{"formula": "Al(111) (clean surface)", "case": "ordered monolayer of the alkyne C12H5F17 (R-C≡CH → RCC* + ½ H2, R = 1H,1H,2H,2H-perfluorodecyl), areal density 2.42 nm⁻², 1-molecule supercell", "xc": "rev-vdW-DF2", "remark": "not checked against measurements; a thicker slab binds a little more weakly", "reaction energy per molecule relative to the uncoated surface and gas-phase molecules (negative = favorable) [eV]": -1.17, "area-normalized reaction energy with respect to the uncoated substrate and the vapor (negative values favorable) [eV/nm²]": -2.8}
{"formula": "W(110) (clean surface)", "case": "ordered monolayer of the phosphonic acid C7H9O3P (R-PO(OH)2 → RPO3H* + ½ H2, R = benzyl), areal density 4.04 nm⁻², 2-molecule supercell", "xc": "BEEF-vdW on rev-vdW-DF2 geometries", "remark": "not checked against measurements", "reaction energy per molecule relative to the uncoated surface and gas-phase molecules (negative = favorable) [eV]": -2.40, "work function of the bare surface [eV]": 5.07}
{"formula": "uncoated NiAl(110) substrate", "case": "ordered monolayer of the thiol C10H5F17S (R-SH → RS* + ½ H2, R = 1H,1H,2H,2H-perfluorodecyl), areal density 2.89 nm⁻², 1-molecule supercell", "xc": "r2SCAN+rVV10 on rev-vdW-DF2 geometries", "remark": "not checked against measurements", "reaction energy per molecule relative to the uncoated surface and gas-phase molecules (negative = favorable) [eV]": -2.01, "work function of the bare surface [eV]": 4.88}
{"formula": "clean rutile TiO2 (110) surface", "case": "ordered monolayer of the sulfonic acid C18H38O3S (R-SO3H → RSO3* + H*, R = octadecyl, H* on a surface anion), areal density 3.49 nm⁻², 2-molecule supercell", "xc": "rev-vdW-DF2", "remark": "not checked against measurements; sensitive to the slab's thickness", "reaction energy per molecule relative to the uncoated surface and gas-phase molecules (negative = favorable) [eV]": -3.28, "area-normalized reaction energy with respect to the uncoated substrate and the vapor (negative values favorable) [eV/nm²]": -11.4}
{"formula": "Ni(111) (clean surface)", "case": "ordered monolayer of the phosphonic acid C11H23O3P (R-PO(OH)2 → RPO3H* + ½ H2, R = undec-10-enyl), areal density 3.21 nm⁻², 1-molecule supercell", "xc": "rev-vdW-DF2", "remark": "not checked against measurements", "reaction energy per molecule relative to the uncoated surface and gas-phase molecules (negative = favorable) [eV]": -2.25, "area-normalized reaction energy with respect to the uncoated substrate and the vapor (negative values favorable) [eV/nm²]": -7.2, "work function of the bare surface [eV]": 5.37}
{"formula": "(0001) face of 4H-SiC fully covered with OH, one on each surface Si atom", "case": "ordered monolayer of the aminosilane C10H12F5NSi (O-H* + R-SiMe2(NMe2) → O-SiMe2R* + HNMe2, R = pentafluorophenyl), areal density 3.05 nm⁻², 2-molecule supercell", "xc": "BEEF-vdW on rev-vdW-DF2 geometries", "remark": "not checked against measurements; on the hexagonally stacked one of this polytype's two terraces", "reaction energy per molecule relative to the uncoated surface and gas-phase molecules (negative = favorable) [eV]": 0.88}
{"formula": "uncoated AlN(10-10) substrate", "case": "ordered monolayer of the carboxylic acid C7H5F9O2 (R-COOH → RCOO* + H*, R = 1H,1H,2H,2H-perfluorohexyl, H* on a surface anion), areal density 2.59 nm⁻², 2-molecule supercell", "xc": "BEEF-vdW on rev-vdW-DF2 geometries", "remark": "not checked against measurements", "reaction energy per molecule relative to the uncoated surface and gas-phase molecules (negative = favorable) [eV]": -4.80}
{"formula": "Pt(111) (clean surface)", "case": "ordered monolayer of the carboxylic acid C8H8O2 (R-COOH → RCOO* + ½ H2, R = benzyl), areal density 3.75 nm⁻², 1-molecule supercell", "xc": "rev-vdW-DF2", "remark": "not checked against measurements", "reaction energy per molecule relative to the uncoated surface and gas-phase molecules (negative = favorable) [eV]": -0.85, "area-normalized reaction energy with respect to the uncoated substrate and the vapor (negative values favorable) [eV/nm²]": -3.2, "work function of the bare surface [eV]": 5.99}
{"formula": "Ti(0001) (clean surface)", "case": "ordered monolayer of the phosphonic acid C12H27O3P (R-PO(OH)2 → RPO3H* + ½ H2, R = dodecyl), areal density 3.85 nm⁻², 2-molecule supercell", "xc": "rev-vdW-DF2", "remark": "not checked against measurements; r2SCAN+rVV10's magnetism here may be an artefact; a packing that reacted further is lower, so the layer may not last; without spin, though the layer may be magnetic", "reaction energy per molecule relative to the uncoated surface and gas-phase molecules (negative = favorable) [eV]": -4.72, "area-normalized reaction energy with respect to the uncoated substrate and the vapor (negative values favorable) [eV/nm²]": -18.2}
{"formula": "Cu(100) (clean surface)", "case": "ordered monolayer of the alcohol C18H38O (R-OH → RO* + ½ H2, R = octadecyl), areal density 4.51 nm⁻², 2-molecule supercell", "xc": "rev-vdW-DF2", "remark": "not checked against measurements", "reaction energy per molecule relative to the uncoated surface and gas-phase molecules (negative = favorable) [eV]": -1.89, "area-normalized reaction energy with respect to the uncoated substrate and the vapor (negative values favorable) [eV/nm²]": -8.5, "work function of the bare surface [eV]": 4.81}
{"formula": "bare ZnO(10-10) in the wurtzite structure", "case": "ordered monolayer of the sulfonic acid C18H38O3S (R-SO3H → RSO3* + H*, R = octadecyl, H* on a surface anion), areal density 2.39 nm⁻², 2-molecule supercell", "xc": "BEEF-vdW on rev-vdW-DF2 geometries", "remark": "not checked against measurements", "reaction energy per molecule relative to the uncoated surface and gas-phase molecules (negative = favorable) [eV]": -3.77}
{"formula": "bare hexagonal La2O3(0001)", "case": "ordered monolayer of the sulfonic acid C12H26O3S (R-SO3H → RSO3* + H*, R = dodecyl, H* on a surface anion), 2.99 molecules per nm², 2 per cell", "xc": "optB88-vdW on rev-vdW-DF2 geometries", "remark": "not checked against measurements; includes a rearrangement of the surface", "reaction energy per molecule relative to the uncoated surface and gas-phase molecules (negative = favorable) [eV]": -3.99}
{"formula": "hydroxylated (-111) surface of monoclinic ZrO2, with 4.5 bridging OH per square nanometre", "case": "ordered monolayer of the silanetriol C12H28O3Si (O-H* + R-Si(OH)3 → O-Si(OH)2R* + H2O, R = dodecyl), areal density 2.25 nm⁻², 1-molecule supercell", "xc": "r2SCAN+rVV10 on rev-vdW-DF2 geometries", "remark": "not checked against measurements; the silanes aren't cross-linked; protons moved, so the layer isn't quite the equation's product; includes a rearrangement of the surface", "reaction energy per molecule relative to the uncoated surface and gas-phase molecules (negative = favorable) [eV]": -2.43}
{"formula": "Ru(0001) (clean surface)", "case": "ordered monolayer of C6H6O (R-OH → RO* + ½ H2, R = phenyl), areal density 4.54 nm⁻², 2-molecule supercell", "xc": "BEEF-vdW on rev-vdW-DF2 geometries", "remark": "not checked against measurements", "reaction energy per molecule relative to the uncoated surface and gas-phase molecules (negative = favorable) [eV]": -0.39, "work function of the bare surface [eV]": 5.23}
{"formula": "α-Al2O3 (surface orientation (1-102), no adsorbates)", "case": "ordered monolayer of the carboxylic acid C11H5F17O2 (R-COOH → RCOO* + H*, R = 1H,1H,2H,2H-perfluorodecyl, H* on a surface anion), areal density 2.74 nm⁻², 2-molecule supercell", "xc": "BEEF-vdW on rev-vdW-DF2 geometries", "remark": "not checked against measurements", "reaction energy per molecule relative to the uncoated surface and gas-phase molecules (negative = favorable) [eV]": -3.37}
{"formula": "β-Ga2O3, clean (010) surface", "case": "ordered monolayer of the phosphonic acid C6H7O3P (R-PO(OH)2 → RPO3H* + H*, R = phenyl, H* on a surface anion), areal density 1.46 nm⁻², 1-molecule supercell", "xc": "rev-vdW-DF2", "remark": "not checked against measurements; the uncoated surface has a lower, rebuilt form; protons moved, so the layer isn't quite the equation's product", "reaction energy per molecule relative to the uncoated surface and gas-phase molecules (negative = favorable) [eV]": -4.44, "area-normalized reaction energy with respect to the uncoated substrate and the vapor (negative values favorable) [eV/nm²]": -6.5}
{"formula": "bare tetragonal SrTiO3(001), TiO2-ended", "case": "ordered monolayer of the thiol C12H26S (R-SH → RS* + H*, R = dodecyl, H* on a surface anion), 4.95 molecules per nm², 3 per cell", "xc": "r2SCAN+rVV10 on rev-vdW-DF2 geometries", "remark": "not checked against measurements; protons moved, so the layer isn't quite the equation's product", "reaction energy per molecule relative to the uncoated surface and gas-phase molecules (negative = favorable) [eV]": -2.10}
{"formula": "Co(0001) (clean surface)", "case": "ordered monolayer of the alkyne C20H38 (R-C≡CH → RCC* + ½ H2, R = octadecyl), areal density 4.76 nm⁻², 1-molecule supercell", "xc": "BEEF-vdW on rev-vdW-DF2 geometries", "remark": "not checked against measurements", "reaction energy per molecule relative to the uncoated surface and gas-phase molecules (negative = favorable) [eV]": -2.49, "work function of the bare surface [eV]": 5.14}
{"formula": "uncoated RuAl(110) substrate", "case": "ordered monolayer of the thiol C6H5F9S (R-SH → RS* + ½ H2, R = 1H,1H,2H,2H-perfluorohexyl), areal density 2.66 nm⁻², 1-molecule supercell", "xc": "optB88-vdW on rev-vdW-DF2 geometries", "remark": "not checked against measurements; r2SCAN+rVV10's magnetism here may be an artefact", "reaction energy per molecule relative to the uncoated surface and gas-phase molecules (negative = favorable) [eV]": -2.78}
{"formula": "uncoated RuO2(110) substrate", "case": "ordered monolayer of the alcohol C4H10O (R-OH → RO* + H*, R = butyl, H* on a surface anion), areal density 5.1 nm⁻², 2-molecule supercell", "xc": "optB88-vdW on rev-vdW-DF2 geometries", "remark": "not checked against measurements; r2SCAN+rVV10's magnetism here may be an artefact; protons moved, so the layer isn't quite the equation's product; without spin, though the layer may be magnetic", "reaction energy per molecule relative to the uncoated surface and gas-phase molecules (negative = favorable) [eV]": -1.94}
{"formula": "clean monoclinic HfO2(001)", "case": "ordered monolayer of the phosphonic acid C11H26NO3P (R-PO(OH)2 → RPO3H* + H*, R = 11-aminoundecyl, H* on a surface anion), areal density 3.79 nm⁻², 1-molecule supercell", "xc": "rev-vdW-DF2", "remark": "not checked against measurements; the surface may rebuild to a lower form", "reaction energy per molecule relative to the uncoated surface and gas-phase molecules (negative = favorable) [eV]": -4.36, "area-normalized reaction energy with respect to the uncoated substrate and the vapor (negative values favorable) [eV/nm²]": -16.5}
{"formula": "bare Ir(111)", "case": "ordered monolayer of the sulfonic acid C12H26O3S (R-SO3H → RSO3* + ½ H2, R = dodecyl), 4.49 molecules per nm², 2 per cell", "xc": "optB88-vdW on rev-vdW-DF2 geometries", "remark": "not checked against measurements; a thicker slab probably binds a little more strongly", "reaction energy per molecule relative to the uncoated surface and gas-phase molecules (negative = favorable) [eV]": -2.37}
{"formula": "Ta(110) (clean surface)", "case": "ordered monolayer of the alcohol C10H5F17O (R-OH → RO* + ½ H2, R = 1H,1H,2H,2H-perfluorodecyl), areal density 3.26 nm⁻², 1-molecule supercell", "xc": "BEEF-vdW on rev-vdW-DF2 geometries", "remark": "not checked against measurements", "reaction energy per molecule relative to the uncoated surface and gas-phase molecules (negative = favorable) [eV]": -2.90, "work function of the bare surface [eV]": 5.00}
{"formula": "Ag(111) (clean surface)", "case": "ordered monolayer of the carboxylic acid C7H5F9O2 (R-COOH → RCOO* + ½ H2, R = 1H,1H,2H,2H-perfluorohexyl), areal density 2.78 nm⁻², 1-molecule supercell", "xc": "rev-vdW-DF2", "remark": "not checked against measurements", "reaction energy per molecule relative to the uncoated surface and gas-phase molecules (negative = favorable) [eV]": -0.61, "area-normalized reaction energy with respect to the uncoated substrate and the vapor (negative values favorable) [eV/nm²]": -1.7, "work function of the bare surface [eV]": 4.77}
{"formula": "bare β-Mo2N(001)", "case": "ordered monolayer of the carboxylic acid C9H18O2 (R-COOH → RCOO* + ½ H2, R = octyl), 3.69 molecules per nm², 2 per cell", "xc": "r2SCAN+rVV10 on rev-vdW-DF2 geometries", "remark": "not checked against measurements; r2SCAN+rVV10's magnetism here may be an artefact; the uncoated surface has a lower, rebuilt form", "reaction energy per molecule relative to the uncoated surface and gas-phase molecules (negative = favorable) [eV]": -3.09}
{"formula": "Au(111) (clean surface)", "case": "ordered monolayer of the alcohol C4H10O (R-OH → RO* + ½ H2, R = butyl), areal density 3.92 nm⁻², 2-molecule supercell", "xc": "BEEF-vdW on rev-vdW-DF2 geometries", "remark": "not checked against measurements; without the herringbone reconstruction", "reaction energy per molecule relative to the uncoated surface and gas-phase molecules (negative = favorable) [eV]": 0.96, "work function of the bare surface [eV]": 5.39}
{"formula": "bare WC(0001), ending in W", "case": "ordered monolayer of the carboxylic acid C9H18O2 (R-COOH → RCOO* + ½ H2, R = octyl), 5.47 molecules per nm², 2 per cell", "xc": "optB88-vdW on rev-vdW-DF2 geometries", "remark": "not checked against measurements", "reaction energy per molecule relative to the uncoated surface and gas-phase molecules (negative = favorable) [eV]": -3.05}
{"formula": "Rh(111) (clean surface)", "case": "ordered monolayer of the carboxylic acid C5H10O2 (R-COOH → RCOO* + ½ H2, R = butyl), areal density 5.36 nm⁻², 1-molecule supercell", "xc": "BEEF-vdW on rev-vdW-DF2 geometries", "remark": "not checked against measurements", "reaction energy per molecule relative to the uncoated surface and gas-phase molecules (negative = favorable) [eV]": -0.71, "work function of the bare surface [eV]": 5.36}
{"formula": "uncoated GaN(10-10) substrate", "case": "ordered monolayer of the carboxylic acid C12H25NO2 (R-COOH → RCOO* + H*, R = 11-aminoundecyl, H* on a surface anion), areal density 3.04 nm⁻², 1-molecule supercell", "xc": "rev-vdW-DF2", "remark": "not checked against measurements", "reaction energy per molecule relative to the uncoated surface and gas-phase molecules (negative = favorable) [eV]": -4.30, "area-normalized reaction energy with respect to the uncoated substrate and the vapor (negative values favorable) [eV/nm²]": -13.1}
{"formula": "Re(0001) (clean surface)", "case": "ordered monolayer of the amine C10H6F17N (R-NH2 → RNH2*, R = 1H,1H,2H,2H-perfluorodecyl), areal density 3.05 nm⁻², 1-molecule supercell", "xc": "r2SCAN+rVV10 on rev-vdW-DF2 geometries", "remark": "not checked against measurements", "reaction energy per molecule relative to the uncoated surface and gas-phase molecules (negative = favorable) [eV]": -2.04, "work function of the bare surface [eV]": 5.17}
{"formula": "bare CoSi2(111), ending in a Si-Co-Si trilayer", "case": "ordered monolayer of the amine C12H27N (R-NH2 → RNH2*, R = dodecyl), areal density 5.47 nm⁻², 2-molecule supercell", "xc": "rev-vdW-DF2", "remark": "not checked against measurements; not every molecule is bonded to the surface", "reaction energy per molecule relative to the uncoated surface and gas-phase molecules (negative = favorable) [eV]": -1.00, "area-normalized reaction energy with respect to the uncoated substrate and the vapor (negative values favorable) [eV/nm²]": -5.5}